Crystal	Space group	Theory	Result
trigonal Mn2TlCl6	#162	r2SCAN+U+rVV10	density 3.92 g/cm³; energy above competing phases 49 meV/atom; states at Fermi level 0.09 per eV per atom
Nb2Cr3Al	R-3m	r²SCAN	density 7.23 g/cm³; energy above competing phases 142 meV/atom; cohesive energy 4.52 eV/atom; states at Fermi level 0.54 per eV per atom
monoclinic Y6CN2	#12	r²SCAN	density 4.90 g/cm³; energy above competing phases 42 meV/atom; cohesive energy 5.62 eV/atom; states at Fermi level 0.53 per eV per atom
monoclinic InZnSr3	#11	r²SCAN	density 3.91 g/cm³; energy above competing phases 82 meV/atom; cohesive energy 2.12 eV/atom; states at Fermi level 0.69 per eV per atom